crystal & symmetry & case & measured & theory & work function Φ [eV] \\
\hline
hexagonal Be & P63/mmc, #194 & (10-10)-oriented surface & Be (P63/mmc): work function = 4.98 eV (thermionic) & r2SCAN+rVV10 & 4.6 \\
AgAu5Ga & P4/mmm & (111) surface & - & r²SCAN & 4.8 \\
hexagonal NbBaS3 & P63/mmc, #194 & (21-30)-oriented surface & - & r2SCAN+rVV10 & 4.0 \\
Pd2SnBi & Pmmn & (012) surface & - & r2SCAN+rVV10 & 4.5 \\
C15 Pt2Ca & Fd-3m, #227 & (331)-oriented surface & - & GGA-PBEsol & 3.5 \\
orthorhombic Cu5As2 & Ibam, #72 & (021)-oriented surface & - & r²SCAN & 4.8 \\
La2Rh3Cu & R-3m & (02-21) surface & - & r²SCAN & 2.9 \\
orthorhombic Co5Sc2B4 & Pbam, #55 & (110)-oriented surface & - & r²SCAN & 4.1 \\
cubic Cd2Hf4N & Fd-3m, #227 & (110)-oriented surface & - & r2SCAN+rVV10 & 3.7 \\
orthorhombic Cr2VB4 & Immm, #71 & (112)-oriented surface & - & r²SCAN & 4.8 \\
cubic TlSc3B & Pm-3m, #221 & (210)-oriented surface & - & r²SCAN & 3.2 \\
Fe4CoAl2 & R-3m & (0001) surface & - & r²SCAN & 4.2 \\
V5Ga2C3 & R-3m & (01-18) surface & - & r²SCAN & 3.8 \\
orthorhombic Pd2YSi & Pnma, #62 & (201)-oriented surface & - & r²SCAN & 3.9 \\
Ni3B & Pnma & (031) surface, no spin & - & LDA & 5.5 \\
monoclinic Pd7Ti3 & C2/m, #12 & (401)-oriented surface & - & r²SCAN & 4.2 \\
LaPd2Au & Pmma & (100) surface & - & r²SCAN & 3.4 \\
tetragonal PbPt5Si & P4/mmm, #123 & (113)-oriented surface & - & r²SCAN & 4.8 \\
orthorhombic RuSb & Pnma, #62 & (001)-oriented surface & - & r2SCAN+rVV10 & 4.7 \\
tetragonal SnCu8 & I4/mmm, #139 & (301)-oriented surface & - & r²SCAN & 4.8 \\
hexagonal Tc2Y & P63/mmc, #194 & (0001)-oriented surface & - & r2SCAN+rVV10 & 2.8 \\
monoclinic Nd2BC & C2/m, #12 & (40-1)-oriented surface & - & vdW-DF3-opt2 & 3.0 \\
rhombohedral MgSc2O & R-3m, #166 & (10-11)-oriented surface & - & r²SCAN & 3.4 \\
tetragonal MoNb4Ta4 & I4/mmm, #139 & (100)-oriented surface & - & r²SCAN & 3.6 \\
Lu3Rh2Cd & P4/mmm & (110) surface & - & r2SCAN+rVV10 & 3.8 \\
fcc Li & - & (100)-oriented surface & Li (bcc, Im-3m): work function = 2.93 eV (298 K) & r²SCAN & 3.1 \\
monoclinic Pd3Ta4Te16 & C2/m, #12 & (101)-oriented surface & - & r2SCAN+rVV10 & 4.8 \\
tetragonal NiHfSi2 & P4/nmm, #129 & (001)-oriented surface, without spin polarization & - & r²SCAN & 5.0 \\
tetragonal Zr4HfC4 & I4/m, #87 & (310)-oriented surface & - & r²SCAN & 3.4 \\
orthorhombic NiYGe2 & Cmcm, #63 & (001)-oriented surface, without spin polarization & - & r²SCAN & 4.1 \\
tetragonal Pd2ThSi2 & I4/mmm, #139 & (103)-oriented surface & - & r²SCAN & 3.9 \\
ThPt2Si2 & P4/nmm & (201) surface & - & r²SCAN & 3.7 \\